Simulation summary

freestanding (101)-oriented HfO2 thin film 8 cation layers thick, cut from the ferroelectric orthorhombic Pca2_1 phase, bulk P ∥ c, 3 HCl/face taken up in a 36 Å² cell, P+ and P− faces as cut
functional: r2SCAN+rVV10
remark: not checked against measurements; the film left that phase as it relaxed, and what it became depends on the search
effective coordination number (ECN) in cation layer 1, counting from the positively polarised face: 6.3
effective coordination number (ECN) in cation layer 2, counting from the positively polarised face: 6.0
effective coordination number (ECN) in cation layer 3, counting from the positively polarised face: 5.8
effective coordination number (ECN) in cation layer 4, counting from the positively polarised face: 5.9
effective coordination number (ECN) in cation layer 5, counting from the positively polarised face: 5.9
effective coordination number (ECN) in cation layer 6, counting from the positively polarised face: 5.8

freestanding (110)-oriented tetragonal ZrO2 (P42/nmc) thin film with a thickness of 6 cation layers, Miller indices referred to a 3.6 × 3.6 × 5.2 Å cell, 4 H2O adsorbed per 26 Å² surface cell on each side
functional: r2SCAN+rVV10
remark: not checked against measurements
CN_eff (cation layer 1 from the surface, two-face average): 7.7
CN_eff (cation layer 2 from the surface, two-face average): 6.3
CN_eff (cation layer 3 from the surface, two-face average): 6.8